Computed values

1. Ba2Ca5 [C2/m], (100) surface, 13.1 Å film: LDA work function 1.4 eV
2. beta-trisilicon tetranitride [P6₃/m], Ga substituting for Si (Ga_{Si}), 1 out of 12: PBE substitution energy 3.5 eV